compound, system, functional, electron affinity [eV]
tungsten(IV) sulfide (WS2), sheet, PBEsol, 3.80